Computed values

Within BLYP, MoNi₂Si₃ in Pmc2₁ is found to have a density of electronic states g(E) within roughly 0.4 eV on either side of the Fermi level of 0.313 states/eV per atom.
A neutral vacant Ge site (Va_Ge) (3-fold site) in Sr₂Au₂Ge₃ in P2₁/m (28-atom cell, chemical potentials of the pure elements) was studied in DFT-HSE06 (remark: doubtful: it includes the strain energy of another functional's geometry), where its formation enthalpy equals 1.03 eV.
Within DFT-HSE06, the (010) surface of PtAuAg2 in C2/m (8.5 Å film) (remark: doubtful) is found to have a density of electronic states g(E) within roughly 0.2 eV on either side of the Fermi level of 0.268 states/eV per atom.
molybdenum digermanide in P6₂22 was studied in rSCAN (remark: doubtful), where its refractive index at 589 nm equals 5.240.
Ca₃Ti₅SbO₁₂ in Cm (dopants close together) was studied in DFT-r2SCAN, where its density of electronic states g(E) within roughly 0.4 eV on either side of the Fermi level equals 0.292 states/eV per atom and its defect–defect interaction energy (negative if attractive) equals -1.141 eV.
Within DFT-r2SCAN, the (110) surface of Pt3PdNi4 in P4mm (5.7 Å film) is found to have a net magnetization of 0.67 μB per atom.
Within HSE12s, an isolated sheet of astatine in Cmce (layer count 4) is found to have a calculated Eg of 1.34 eV.
GaB₂P₃(100) in Imm2 (t_film = 6.7 Å) was studied in DFT-HSE06, where its surface energy σ equals 1.20 J m-2.
Within PBEsol+SOC, Ir₄Co(0001) in R3̄m (t_film = 10.8 Å) is found to have a net magnetization of 0.32 μB per atom.
Ca₂Co₃O₈ in C2/m was studied in PBEsol+DMFT, where its maximum long-time d-shell magnetic moment in the paramagnetic phase equals 0.975 μ_B and its largest unscreened (instantaneous) d-shell local moment equals 1.556 μ_B.
Within CAM-B3LYP, K substituting for Bi in Bi2Si3O9 in P63/m (1 in 4) (remark: doubtful) is found to have a calculated largest spacing between adjacent energy levels near the Fermi level of 5.163 eV.
Within DFT-HSE06, Li₄Ba₄Bi₃Sb in I4mm is found to have a formation enthalpy of -1.03 eV/atom.
A neutral Co-on-Pd antisite (next to 5 Co, 3 Ni and 5 Pd) in Co3Pd2Ni5 in Cm (30-atom cell, from the pure elements) was studied in DFT-PBEsol, where its formation enthalpy equals 0.12 eV.
The (010) surface of Y3RhPd2InSn2 in Amm2 (6.6 Å film) was studied in SOGGA (remark: doubtful), where its density of electronic states g(E) within roughly 0.2 eV on either side of the Fermi level equals 0.579 states/eV per atom.
The (101) surface of HfPd4Zn5 in P4/mmm (6.0 Å film) was studied in DFT-r2SCAN, where its density of electronic states g(E) within roughly 0.2 eV on either side of the Fermi level equals 0.520 states/eV per atom.
Within TM, a neutral vacant Si site (Va_Si) (5-fold site) in BaFeSi₃ in I4mm (25-site supercell) is found to have a density of electronic states g(E) within roughly 0.4 eV on either side of the Fermi level of 0.656 states/eV per atom, a spin polarization around the Fermi energy of -35.23 %, a total spin moment per cell of 6.781 μ_B and a largest single-site spin moment (m_max) of 1.997 μ_B.
MgLaZn in P31m was studied in MS0, where its density of electronic states g(E) within roughly 0.4 eV on either side of the Fermi level equals 0.827 states/eV per atom.
Hf₄Zr₄CN₇ in Cm was studied in HISS, where its density of electronic states g(E) within roughly 0.4 eV on either side of the Fermi level equals 0.243 states/eV per atom.
A neutral vacant Zn site (Va_Zn) (next to 6 Al, 4 Ti and 2 Zn) in Ti₂Zn₃Al₃ in Pmmm (32-site supercell) was studied in OFR2 (remark: doubtful: the average over energy may be far from the value at the Fermi level itself, and can even change the other way), where its density of electronic states g(E) within roughly 0.4 eV on either side of the Fermi level equals 0.405 states/eV per atom.
Within DFT-HSE06, AgZn₂InS₄ in I4̄2m is found to have a calculated largest spacing between adjacent energy levels near the Fermi level of 2.179 eV and a calculated E_gap (HOMO-LUMO) of 2.179 eV. When Ag0.5In0.5ZnS2 (alloy) is measured, the optical gap is 1.95 eV (solid solution of ZnS and AgInS2).
Within DFT-r2SCAN, Y₃CuPd₃Ga₄ in Imm2 is found to have a density of electronic states g(E) within roughly 0.4 eV on either side of the Fermi level of 0.587 states/eV per atom and a mixing energy relative to Y₃Pd₄Ga₄ and Y₃Cu₄Ga₄ in the Immm structure of 7.208 meV atom⁻¹.
Within DFT-r2SCAN, BaRh₂Si₂(010) in P2₁/c (t_film = 6.6 Å) is found to have a work function of 3.46 eV.
Within DFT-r2SCAN, a neutral vacant N site (Va_N) (next to 3 In, 2 Sc and 1 Y) in YScIn₂N₄ in P2/m (32-atom cell, chemical potentials of the pure elements) is found to have a formation enthalpy of 2.95 eV.
Ruddlesden-Popper Ba₂ZrO₄(100) in I4/mmm (t_film = 4.2 Å) was studied in DFT-PBEsol, where its calculated min. direct gap equals 2.883 eV.